First-principles data

PuNi<sub>4</sub>Au (F-43m) was studied in r²SCAN, where its net magnetic moment μ equals 0.54 μB per atom.